Computed values

formula, symmetry, system, functional, remark, result
V₆CrGe, Pm3̄, -, r2SCAN meta-GGA, -, density of states within about 0.2 eV of the Fermi level 0.783 states/eV per atom
Ta₄NbMo₅, P4/mmm, -, DFT (PBEsol), -, density of states within about 0.2 eV of the Fermi level 0.644 states/eV per atom
rock-salt InP, Fm-3m, -1% biaxial strain in the (001) plane, MS2, -, density of states within about 0.2 eV of the Fermi level 0.499 states/eV per atom; mean Fermi velocity 7.024 10⁵ m/s
Rh₄CuAl₃, Pmmm, at 4.5 GPa, DFT (PBEsol), -, density of states within about 0.2 eV of the Fermi level 0.413 states/eV per atom
CaPdPO₆, P312, "under biaxial strain of -3.6% in the (0001) plane, other dimensions fixed", r2SCAN meta-GGA, "doubtful: the average over energy may be far from the value at the Fermi level itself, and can even change the other way", density of states within about 0.2 eV of the Fermi level 0.645 states/eV per atom
CoNi₂Ga, P4/mmm, -, DFT (PBEsol), -, density of states within about 0.2 eV of the Fermi level 1.085 states/eV per atom; mean Fermi velocity 2.086 10⁵ m/s; spin polarisation near the Fermi level -68.20 %; largest spin moment on one atom 1.200 μB; magnetocrystalline anisotropy (positive for an easy axis) 0.084 meV/atom; magnetocrystalline anisotropy per volume (positive for an easy axis) 1.222 MJ/m³
Zr2TaGe6, C222, -, HSE06 hybrid DFT, -, density of states within about 0.2 eV of the Fermi level 0.250 states/eV per atom
NbPtIn, P6̄2m, in the ZrPtIn lattice, AM05, -, density of states within about 0.2 eV of the Fermi level 1.300 states/eV per atom
Co₆RuNi, Pmm2, -, DFT-LDA, -, density of states within about 0.2 eV of the Fermi level 1.213 states/eV per atom; spin polarisation near the Fermi level -16.48 %; largest spin moment on one atom 1.589 μB
Pt7Al, Fm-3m, +3% uniaxial strain along [111], r2SCAN meta-GGA, "doubtful: the average over energy may be far from the value at the Fermi level itself, and can even change the other way", density of states within about 0.2 eV of the Fermi level 1.012 states/eV per atom
MgTaPt₂, Fm3̄m, -, DFT (PBEsol), -, density of states within about 0.2 eV of the Fermi level 0.710 states/eV per atom; mean Fermi velocity 4.859 10⁵ m/s
Ti₂GaC, R3m, -, GAM, -, density of states within about 0.2 eV of the Fermi level 0.324 states/eV per atom; mean Fermi velocity 4.465 10⁵ m/s